We ran HSEsol on a sheet of HgTeSe2 [C2/m] (2 layers) and found that its theoretical E_gap is 1.30 eV. We ran HSE06 on a slab cut parallel to the (100) plane of BaGaAlTe4 (slab thickness of about 8 Å, indexed in the ordered cell, Te atoms nearest the surface replaced with S) and found that its CBM depth below vacuum is 2.90 eV.